First-principles data

Task: estimate the PET-OMAD-S (machine-learned potential) result for Al7As3Sb4 in Cm.
Answer: K0 56 GPa

Q: What does DFT (PBEsol) give for a 2D sheet of MoTe2 (remark: without LO-TO splitting)?
A: The ω_max(Γ) is 295 1/cm.